At the r2SCAN+rVV10 level, P-3m1 Cs2PtC2(11-20) on Ia-3 In2O3(100) shows a shortest distance across of 2.40 Å.